Simulation summary

[HSE06] Hg₃Al₃S₃IBr₂ (P31m, no. 157) (remark: doubtful: it includes the strain energy of another functional's geometry): enthalpy of mixing ΔH_mix from the P3m1 end members HgAlSBr and HgAlSI = 2.545 meV per atom